Simulation summary

r²SCAN run on TlPdLa (P-62m, no. 189) finished: formation energy per atom = -0.75 eV/atom
r²SCAN run on aluminium molybdate (100) surface (Pbcn, no. 60) finished: surface formation energy = 0.37 J/m²